First-principles data

Task: estimate the r2SCAN meta-GGA result for AgSbOS [P21].
Answer: nearest neighbours (Sb–O) 2.01 Å and nearest neighbours (Ag–S) 2.36 Å

Task: estimate the r2SCAN+rVV10 result for N3H10PO2S [#2].
Answer: electron mass (at 23° from [101]) 0.45 m_e, electron mass (at 16° from [110]) 0.47 m_e and electron mass (at 12° from [1−1−1]) 0.49 m_e

Task: estimate the r2SCAN meta-GGA result for SnZn12 [#139].
Answer: electrons per atom (filled shells, Zn 3d) 10, band centre from the Fermi level (filled shells, Zn 3d) -7.92 eV, electrons per atom (filled shells, Sn 5s) 2.0, band centre from the Fermi level (filled shells, Sn 5s) -7.00 eV, electrons per atom (filled shells, Sn 5p) 3.3 and band centre from the Fermi level (filled shells, Sn 5p) -3.74 eV

Q: What does r2SCAN meta-GGA give for CaAu2Zn2In [P-3m1] (remark: metallic, and in good metals electrons carry most of the heat)?
A: The bulk over shear modulus is 2.38, the longitudinal sound speed is 3.40 km/s, the transverse sound speed is 1.77 km/s, the mean sound speed is 1.98 km/s, the Debye temperature is 217 K and the minimum lattice thermal conductivity is 0.52 W/(m K).